First-principles data

[hybrid DFT (HSE06)] monoclinic Hf2Zr2VN5 (#12), (110) facet, 11.9 Å thick film (remark: doubtful: it includes the strain energy of another functional's geometry): γ_surf = 2.82 J m⁻²
[r2SCAN+rVV10] orthorhombic In2CrTeO8 (#65), (010) facet, 3.4 Å thick film (remark: doubtful: it includes the strain energy of another functional's geometry): γ_surf = 1.08 J m⁻²
[DFT (r2SCAN)] MgHgZnS3 (Imm2), (010) surface, 4.0 Å film: γ_surf = 0.38 J m⁻²
[hybrid DFT (HSE06)] monoclinic AgVF6 (#12), (100) facet, 3.9 Å thick film (remark: doubtful: it includes the strain energy of another functional's geometry): γ_surf = 0.06 J m⁻²
[DFT-LDA] V2W (P63/mmc), (10-10) surface, 4.2 Å film (remark: doubtful: it includes the strain energy of another functional's geometry): γ_surf = 3.45 J m⁻²
[SG4] rhombohedral CsPbAs (#160), (010) facet, 19.6 Å thick film (remark: doubtful: it includes the strain energy of another functional's geometry): γ_surf = 0.33 J m⁻²
[DFT (PBEsol)] monoclinic Ru3Co2Ni2 (#8), (010) facet, 5.1 Å thick film: γ_surf = 2.98 J m⁻²
[DFT (PBEsol)] orthorhombic RbLi2F3 (#71), (100) facet, 3.8 Å thick film: γ_surf = 0.40 J m⁻²
[DFT (r2SCAN)] tetragonal LaFeCN (#129), (100) facet, 3.6 Å thick film: γ_surf = 1.73 J m⁻²
[DFT-LDA] orthorhombic Ni4GeSi (#31), (100) facet, 3.7 Å thick film (remark: doubtful: it includes the strain energy of another functional's geometry): γ_surf = 2.39 J m⁻²
[DFT (r2SCAN)] TaW4Mo4 (I4/mmm), (100) surface, 18.9 Å film: γ_surf = 3.89 J m⁻²
[PET-MAD-S 1.6 (machine-learned potential)] monoclinic AuCuF6 (#14), (010) facet, 11.0 Å thick film: γ_surf = 0.58 J m⁻²
[r2SCAN+SOC] cubic CmPd3 (#221), (111) facet, 4.7 Å thick film (remark: not the ground state; doubtful: it includes the strain energy of another functional's geometry): γ_surf = 1.33 J m⁻²
[DFT-LDA] tetragonal Ga2Al3N5 (#139), (001) facet, 10.3 Å thick film: γ_surf = 1.70 J m⁻²
[MS-PBEl] hexagonal Ca3PdGa3Ge2 (#189), (10-10) facet, 6.0 Å thick film (remark: doubtful: it includes the strain energy of another functional's geometry): γ_surf = 0.97 J m⁻²
[hybrid DFT (HSE06)] InAl3P2As2 (Cm), (010) surface, 8.0 Å film: γ_surf = 0.80 J m⁻²
[DFT (r2SCAN)] cubic SrMoF6 (#225), (110) facet, 9.2 Å thick film: γ_surf = 0.35 J m⁻²
[DFT (PBEsol)] hexagonal Mg3Pd (#194), (11-20) facet, 11.5 Å thick film: γ_surf = 0.96 J m⁻²
[PET-OMAD-S (machine-learned potential)] hexagonal SrGaSi (#187), (11-20) facet, 16.6 Å thick film: γ_surf = 0.79 J m⁻²
[DFT-LDA] orthorhombic FePd3Cu (#63), (100) facet, 7.8 Å thick film (remark: doubtful: it includes the strain energy of another functional's geometry): γ_surf = 2.29 J m⁻²
[MACE-MPA-0 (machine-learned potential)] tetragonal Hf2Zr2NbN5 (#107), (110) facet, 9.0 Å thick film: γ_surf = 1.31 J m⁻²
[HSE12+SOC] orthorhombic MgOsO4 (#65), (010) facet, 16.2 Å thick film (remark: doubtful: it includes the strain energy of another functional's geometry): γ_surf = 0.73 J m⁻²
[EAM (force field)] trigonal CoPtCu4 (#164), (10-10) facet, 4.5 Å thick film: γ_surf = 2.01 J m⁻²
[MEAM (force field)] orthorhombic Cr5Fe3 (#65), (010) facet, 7.9 Å thick film: γ_surf = 2.28 J m⁻²
[DFT (r2SCAN)] orthorhombic Cu3AsTe4 (#31), (110) facet, 10.9 Å thick film: γ_surf = 0.30 J m⁻²
[PET-OMat-S (machine-learned potential)] cubic PdGa (#198), (001) facet, 9.8 Å thick film: γ_surf = 1.04 J m⁻²
[DFT (r2SCAN)] rhombohedral Y4RuCu2Zn (#166), (11-20) facet, 9.7 Å thick film: γ_surf = 1.17 J m⁻²
[DFT-LDA] hexagonal La2Zn6Ge3 (#189), (10-10) facet, 13.2 Å thick film (remark: doubtful: it includes the strain energy of another functional's geometry): γ_surf = 1.19 J m⁻²
[WC] monoclinic MgCd3HgTe5 (#8), (010) facet, 4.6 Å thick film (remark: doubtful: it includes the strain energy of another functional's geometry): γ_surf = 0.29 J m⁻²
[r2SCAN+SOC] hexagonal Zr6PdTe2 (#189), (10-10) facet, 20.0 Å thick film (remark: doubtful: it includes the strain energy of another functional's geometry): γ_surf = 1.35 J m⁻²
[SevenNet-l3i5 (machine-learned potential)] tetragonal Cr8N (#136), (100) facet, 16.5 Å thick film: γ_surf = 3.13 J m⁻²
[r2SCAN+D4] hexagonal BaCdOPo (#186), (11-20) facet, 11.1 Å thick film (remark: doubtful: it includes the strain energy of another functional's geometry): γ_surf = 0.39 J m⁻²